{"compound": "reaction Ru(chd)(CO)3* + O* → Ru(chd)(CO)2* + CO2* on Ru(0001)", "system": "chd: 1,3-cyclohexadiene", "method": "optB88-vdW//rev-vdW-DF2", "remark": "the same calculation in rev-vdW-DF2 missed its lab check; only an estimate, as no saddle converged", "activation energy relative to the separately adsorbed reactants [eV]": 1.44}
{"compound": "Si2H6* + F* → SiH3SiH2* + HF* step on the (111) surface of Mo", "method": "rev-vdW-DF2", "remark": "this method missed its lab check; the path may rise further; only an estimate, as no saddle converged; further bonds break past the saddle", "activation energy relative to the separately adsorbed reactants [eV]": 0.09}